DFT results

Compound  Space group  Functional  Remark  Result
trigonal ZrNb$_4$AlN$_6$  P3m1  PBE  -  near-Fermi-level density of states (DOS, window half-width ≈ 0.4 eV) 0.363 states/eV per atom
tetragonal Fe$_{13}$Mn$_3$  P4/mmm  r2SCAN  doubtful: the cell isn't fully relaxed  near-Fermi-level density of states (DOS, window half-width ≈ 0.4 eV) 0.862 states/eV per atom; spin polarisation near the Fermi level -51.80 %; largest local magnetic moment (spin contribution) 3.468 μ_B
monoclinic CoPtNi$_6$Si$_8$  Pm  optB86b-vdW  -  near-Fermi-level density of states (DOS, window half-width ≈ 0.4 eV) 0.279 states/eV per atom
monoclinic TaNbC$_2$  Cm  r2SCAN  -  near-Fermi-level density of states (DOS, window half-width ≈ 0.4 eV) 0.311 states/eV per atom